r2SCAN+rVV10 gives the (10-10) face of NaSbTe2 in P-3m1, No. 164 a specific surface energy of 0.38 J/m2.
DFT-r2SCAN gives the (011) face of Ca13Pb2Ti15Tc2O48 in P1, No. 1 a specific surface energy of 1.20 J/m2.
r2SCAN+rVV10 gives the (0001) face of Sb7Te in P3m1, No. 156 a specific surface energy of 0.27 J/m2.
r2SCAN+D4 predicts that the (0001) face of r-BN in R3m, No. 160 has a specific surface energy of 0.17 J/m2.